Calculated properties

formula  space group  method  remark  static k value
GeKMg3P4Rb  P2  PBEsol  doubtful  14